Simulation summary

When Cl₄CsIn₂Tl (P2/m) is calculated with HSE12, the theoretical energy gap is 3.1 eV.

We ran DFT-r2SCAN on 4H-SZn ((11-20) in-plane biaxial strain of +1%, no out-of-plane cell relaxation) and found that its theoretical energy gap is 2.6 eV. Experiment gives unstrained SZn (4H, P63mc) a band gap of 3.85 eV.

We ran r²SCANh on zinc-blende InP (sheared by +6.75% between the [001] and [110] axes) and found that its theoretical energy gap is 1.3 eV. In the lab, unstrained InP (sphalerite, F-43m) shows a band gap of 1.35 eV (at Γ).

When AgAl₄Mn₃ (Pmmm) (lattice fixed to that of Mn₃CuAl₄) is calculated with DFT-PBEsol, the theoretical energy gap is 0.0 eV.